DFT results

Heusler Au2DyIn, (110) facet, d_slab = 4.9 Å by r2SCAN meta-GGA (remark: doubtful) -> density of states N(E) averaged over approximately EF ± 0.2 eV 0.903 states/eV per atom
Co3Ni2Ag3 (Cmmm) by HSE06 hybrid DFT (remark: doubtful: it includes the strain energy of another functional's geometry) -> enthalpy of mixing ΔH_mix from the Cmmm end members Ni5Ag3 and Co5Ag3 39.85 meV atom⁻¹